Calculated properties

Q: What does PBEsol + spin-orbit coupling + Landauer transport give for the Σ3 (111)[1-10] symmetric tilt grain boundary in bcc W (remark: the same calculation in r2SCAN missed its lab check)?
A: The specific resistance (resistance × area) is 1.44 fΩ m², the R̄ is 53.3 % and the Landauer G/A is 0.3698 ×10¹⁵ S/m².